{"formula": "SrBaH₃Cl", "sg": "C2/m", "xc": "DFT-PBEsol", "remark": "without LO-TO splitting", "top optical phonon [cm⁻¹]": 1016}
{"formula": "ZnCdGa4O8", "sg": "C2/m", "xc": "DFT-r2SCAN", "lattice constant a [Å]": 10.25, "lattice constant b [Å]": 6.046, "lattice constant c [Å]": 5.900, "density [g/cm³]": 6.411, "mean distance to the nearest neighbour [Å]": 1.930, "β of the conventional cell [°]": 124.1}
{"formula": "ordered Hg₀.₄Zn₀.₆S", "sg": "R3m", "xc": "DFT-PBEsol", "volume [Å³ per atom]": 22}
{"formula": "HfZr2TiO8", "sg": "I-42m", "case": "+1% biaxial strain in the (001) plane", "xc": "PBEsol+DMFT", "largest lasting moment of a d shell in the paramagnet [μB]": 0.000, "largest instantaneous moment of a d shell [μB]": 1.184}